- low-density a-InGaZnO<sub>4</sub> model with ρ = 4.75 g·cm⁻³, Ga atom (bonded to 4 O; 3.92 Å from the defect) at interstitial H (charge -1; as H on metal; nearest metals Zn at 1.7 Å, In at 2.2 Å, In at 2.2 Å, Ga at 2.9 Å and In at 3.3 Å): r2SCAN (remark: not checked against measurements; a learned potential made the glass; usually not the lowest form at this charge; includes a lasting rearrangement of the glass; without the cell's charged background, about 0.2 eV higher per unit of positive charge; with the core hole its sign may differ) initial-state Ga 1s core-level binding energy shift relative to the Ga average in the defect-free film -0.39 eV, initial-state Ga 1s core-level binding energy shift relative to the same atom in the defect-free structure -0.03 eV